| Formula | Space group | Theory | Remark | Formation enthalpy [eV per atom] | measured |
|---|---|---|---|---|---|
| Pd$_{5}$SiP | P4/mmm | HSE06 | - | -0.63 | - |
| In$_{5}$AlAs$_{3}$Bi$_{3}$ | P3m1 | r²SCAN+rVV10 | - | -0.16 | - |
| Ag$_{2}$GaAlSe$_{4}$ | I$\bar{4}$ | r²SCAN | - | -0.64 | - |
| BaBi2S4 | R-3m | r²SCAN+rVV10 | - | -1.01 | - |
| EuIr$_{3}$B$_{2}$ | P6/mmm | r²SCAN | - | -0.66 | - |
| YCd$_{2}$PO$_{6}$ | R$\bar{3}$ | PBEsol | - | -2.05 | - |
| NaAgCaPbCl6 | R3 | r²SCAN+rVV10 | - | -1.81 | - |
| Zr$_{3}$CN | R$\bar{3}$ | PBEsol | - | -1.14 | - |
| cesium cyanide | Pmmn | PET-MAD-S 1.6+D3(BJ) (machine-learned potential) | - | -0.43 | CsCN (Pm-3m): formation enthalpy -27 kcal/mol, or -0.39 eV/atom (298 K) |
| RhAu2CsCl6 | R-3, rhombohedral | r²SCAN | - | -0.82 | - |
| NbMnGa | I4mm | PET-OMat-S (machine-learned potential) | - | -0.13 | - |
| WNi$_{3}$Pt | Cm | r²SCAN | - | -0.15 | - |
| PtCu6Zn | P4/mmm | TPSS | doubtful: it includes the strain energy of another functional's geometry | -0.11 | - |
| NbPdGa | I4mm | HSE06 | doubtful: it includes the strain energy of another functional's geometry | -0.57 | - |
| BeZnO$_{2}$ | I$\bar{4}$2d | r²SCAN | - | -2.29 | - |
| AlLaSn | I4/mmm | r²SCAN | - | -0.61 | - |